Hf7C5Cl4 (P-3m1) by r²SCAN -> intermediate principal plasma energy normalized to the largest 1, solar absorptance of a flat surface 56 %, light transmittance τ_v of a layer of thickness 200 nm under daylight illumination 3 %, quasi-static Q_LSPR (−ε_1/ε_2) at 555 nm 0.00, reflectance R at λ = 555 nm 19 %, absolute reflectance anisotropy between polarizations at 555 nm 2 points
Ca1 Nd3 Sc4 Te8 (P63mc, No. 186) by r²SCAN -> intermediate principal plasma energy normalized to the largest 1, solar absorptance of a flat surface 55 %, light transmittance τ_v of a layer of thickness 10 nm under daylight illumination 71 %, quasi-static Q_LSPR (−ε_1/ε_2) at 633 nm 0.29, reflectance R at λ = 633 nm 34 %, absolute reflectance anisotropy between polarizations at 633 nm 22 points